DFT (r2SCAN) gives HfZrSiGe in Pmma a DOS within ~0.4 eV of E_F of 0.384 states/eV per atom. DFT (PBE) gives PtNi3Si4 in P21 (+1.5% uniaxial deformation along [001]) a DOS within ~0.4 eV of E_F of 0.294 states/eV per atom and a σ (uniaxial, tension positive) of 1.679 GPa. DFT (PBEsol) gives WAl2 in P63/mmc a DOS within ~0.4 eV of E_F of 0.700 states/eV per atom. DFT (r2SCAN) predicts that NbW2MoSi8 in Cmmm ((100)-plane biaxial strain: +1.5%) (remark: doubtful: the average over energy may be far from the value at the Fermi level itself, and can even change the other way) has a DOS within ~0.4 eV of E_F of 0.228 states/eV per atom. RPBE gives ZrCoAs in P-42m a DOS within ~0.4 eV of E_F of 0.548 states/eV per atom and an energy per atom referenced to the F-43m atomic arrangement of 397.5 meV atom⁻¹. DFT (PBEsol) predicts that Hf2NbCr2C5 in R3m (spin-polarized, FM) has a DOS within ~0.4 eV of E_F of 0.434 states/eV per atom, a spin polarization near the Fermi level of 29.49 % and a maximum atom-resolved spin moment of 1.401 μB. MS2 predicts that Hf3Ta2Se8Te2 in P3m1 has a DOS within ~0.4 eV of E_F of 0.364 states/eV per atom. DFT (LDA) predicts that HfZr5N6 in P-6m2 has a DOS within ~0.4 eV of E_F of 0.277 states/eV per atom.